According to binary-encounter-Bethe (BEB) theory on Hartree-Fock orbitals with an ωB97M-V threshold, gaseous PH2Me (name: methylphosphine) (remark: this method missed its lab check) has a maximum total EI cross section of 7.38 Å².
At the binary-encounter-Bethe (BEB) theory on G0W0 levels//ωB97X-D3(BJ) level, gaseous GeEt2 (name: diethylgermanium) (remark: this method missed its lab check) shows a maximum total EI cross section of 16.7 Å².
According to binary-encounter-Bethe (BEB) theory on G0W0 levels//ωB97X-D3(BJ), gaseous AlHBr2 (name: dibromohydridoaluminium) (remark: this method missed its lab check) has a maximum total EI cross section of 11.7 Å².
According to binary-encounter-Bethe (BEB) theory on G0W0 levels//ωB97X-D3(BJ), gaseous BH2(PH3) (name: dihydrido(phosphine)boron) (remark: this method missed its lab check) has a maximum total EI cross section of 8.35 Å².
At the binary-encounter-Bethe (BEB) theory on Hartree-Fock orbitals with an ωB97M-V threshold level, gaseous PH2(SiMe3) (name: (trimethylsilyl)phosphine) (remark: this method missed its lab check) shows a maximum total EI cross section of 16.3 Å².
At the binary-encounter-Bethe (BEB) theory on Hartree-Fock orbitals with an ωB97M-V threshold level, gaseous SiMe2 (name: dimethylsilicon) (remark: this method missed its lab check) shows a maximum total EI cross section of 9.86 Å².
According to binary-encounter-Bethe (BEB) theory on Hartree-Fock orbitals with an ωB97M-V threshold, gaseous Ge2H6 (name: digermane) (remark: this method missed its lab check) has a maximum total EI cross section of 9.33 Å².
According to binary-encounter-Bethe (BEB) theory on Hartree-Fock orbitals with an ωB97M-V threshold, gaseous [AlBr3]2 (name: aluminium tribromide dimer) (remark: this method missed its lab check) has a maximum total EI cross section of 26.8 Å².
At the binary-encounter-Bethe (BEB) theory on G0W0 levels//ωB97X-D3(BJ) level, gaseous SnMe3(OSiH3) (name: trimethyl(siloxo)tin) (remark: this method missed its lab check) shows a maximum total EI cross section of 19.5 Å².
At the binary-encounter-Bethe (BEB) theory on G0W0 levels//ωB97X-D3(BJ) level, gaseous LaCl3(C2H4) (name: trichloro(ethylene)lanthanum) (remark: not checked against measurements) shows a maximum total EI cross section of 21.2 Å² and an electron energy at the ionization cross section maximum of 68 eV.
According to binary-encounter-Bethe (BEB) theory on Hartree-Fock orbitals with an ωB97M-V threshold, gaseous SiMe2(NC4H8) (name: dimethyl(pyrrolidino)silicon) (remark: this method missed its lab check) has a maximum total EI cross section of 21.3 Å².
According to binary-encounter-Bethe (BEB) theory on G0W0 levels//ωB97X-D3(BJ), gaseous InHCl (name: chlorohydridoindium) (remark: this method missed its lab check) has a maximum total EI cross section of 8.59 Å².
According to binary-encounter-Bethe (BEB) theory on G0W0 levels//ωB97X-D3(BJ), gaseous CF3Br (name: bromotrifluoromethane) (remark: this method missed its lab check) has a maximum total EI cross section of 8.52 Å².
At the binary-encounter-Bethe (BEB) theory on Hartree-Fock orbitals with an ωB97M-V threshold level, gaseous SiMe3(dmae) (name: (2-dimethylaminoethoxy)trimethylsilane) (remark: this method missed its lab check) shows a maximum total EI cross section of 25.6 Å².
At the binary-encounter-Bethe (BEB) theory on G0W0 levels//ωB97X-D3(BJ) level, gaseous Mo(CO)5 (name: pentacarbonylmolybdenum) (remark: not checked against measurements) shows a maximum total EI cross section of 21.1 Å² and an electron energy at the ionization cross section maximum of 86 eV.
According to binary-encounter-Bethe (BEB) theory on Hartree-Fock orbitals with an ωB97M-V threshold, gaseous ZnCl2(CO) (name: carbonyldichlorozinc) (remark: this method missed its lab check) has a maximum total EI cross section of 11.2 Å².
At the binary-encounter-Bethe (BEB) theory on G0W0 levels//ωB97X-D3(BJ) level, gaseous CHFI2 (name: fluorodiiodomethane) (remark: this method missed its lab check) shows a maximum total EI cross section of 13.7 Å².
At the binary-encounter-Bethe (BEB) theory on Hartree-Fock orbitals with an ωB97M-V threshold level, gaseous SiMe3(OtBu) (name: (tert-butoxy)trimethylsilane) (remark: this method missed its lab check) shows a maximum total EI cross section of 23.3 Å².
At the binary-encounter-Bethe (BEB) theory on G0W0 levels//ωB97X-D3(BJ) level, gaseous Lu(OH) (name: hydroxolutetium) (remark: not checked against measurements) shows a maximum total EI cross section of 7.47 Å² and an electron energy at the ionization cross section maximum of 68 eV.
According to binary-encounter-Bethe (BEB) theory on G0W0 levels//ωB97X-D3(BJ), gaseous Pt(CO) (name: carbonylplatinum) (remark: not checked against measurements) has a maximum total EI cross section of 10.7 Å² and an electron energy at the ionization cross section maximum of 76 eV.
At the binary-encounter-Bethe (BEB) theory on Hartree-Fock orbitals with an ωB97M-V threshold level, gaseous AlCl2(dmp) (name: dichloro(3-dimethylaminopropyl)aluminium) (remark: this method missed its lab check) shows a maximum total EI cross section of 23.3 Å².
According to binary-encounter-Bethe (BEB) theory on G0W0 levels//ωB97X-D3(BJ), gaseous MeCH=NH (name: ethanimine) (remark: this method missed its lab check) has a maximum total EI cross section of 7.65 Å².
At the binary-encounter-Bethe (BEB) theory on G0W0 levels//ωB97X-D3(BJ) level, gaseous Me2S (name: dimethyl sulfide) (remark: this method missed its lab check) shows a maximum total EI cross section of 10.5 Å².
At the binary-encounter-Bethe (BEB) theory on Hartree-Fock orbitals with an ωB97M-V threshold level, gaseous SiF3(SMe) (name: trifluoro(methanethiolato)silane) (remark: this method missed its lab check) shows a maximum total EI cross section of 10.5 Å².
At the binary-encounter-Bethe (BEB) theory on G0W0 levels//ωB97X-D3(BJ) level, gaseous SO2(OH) (name: hydroxodioxosulfur) (remark: this method missed its lab check) shows a maximum total EI cross section of 7.48 Å².
At the binary-encounter-Bethe (BEB) theory on G0W0 levels//ωB97X-D3(BJ) level, gaseous AlCpCl (name: chloro(cyclopentadienyl)aluminium) (remark: this method missed its lab check) shows a maximum total EI cross section of 18.5 Å².
According to binary-encounter-Bethe (BEB) theory on G0W0 levels//ωB97X-D3(BJ), gaseous SnMe(CF3) (name: methyl(trifluoromethyl)tin) (remark: this method missed its lab check) has a maximum total EI cross section of 12.1 Å².
At the binary-encounter-Bethe (BEB) theory on Hartree-Fock orbitals with an ωB97M-V threshold level, gaseous PBr2 (name: phosphorus dibromide) (remark: this method missed its lab check) shows a maximum total EI cross section of 11.3 Å².
At the binary-encounter-Bethe (BEB) theory on G0W0 levels//ωB97X-D3(BJ) level, gaseous B(OH)3 (name: trihydroxyborane) (remark: this method missed its lab check) shows a maximum total EI cross section of 7.38 Å².
At the binary-encounter-Bethe (BEB) theory on G0W0 levels//ωB97X-D3(BJ) level, gaseous Al(allyl)Me2 (name: (allyl)dimethylaluminium) (remark: this method missed its lab check) shows a maximum total EI cross section of 18.1 Å².
At the binary-encounter-Bethe (BEB) theory on Hartree-Fock orbitals with an ωB97M-V threshold level, gaseous TiClI (name: chloroiodotitanium) (remark: not checked against measurements) shows a maximum total EI cross section of 11.9 Å² and an electron energy at the ionization cross section maximum of 61 eV.
At the binary-encounter-Bethe (BEB) theory on Hartree-Fock orbitals with an ωB97M-V threshold level, gaseous BCl2(SMe) (name: dichloro(methanethiolato)borane) (remark: this method missed its lab check) shows a maximum total EI cross section of 13.8 Å².